[HSE] PbBi6O20P4 (space group P-1, #2): theoretical smallest direct gap = 4.84 eV, theoretical Eg (with SOC) = 4.15 eV, theoretical spin-orbit-corrected direct band-gap energy = 4.25 eV
[HSE] Nd2Si2O7 (neodymium disilicate) (space group P21/c, #14) (remark: 4f levels left out): theoretical smallest direct gap = 6.37 eV